Calculated properties

WC run on AgTe2Se in I4/mmm (remark: doubtful: it includes the strain energy of another functional's geometry) finished: mixing enthalpy with respect to Im-3m AgTe3 and Im-3m AgSe3 = -24.60 meV per atom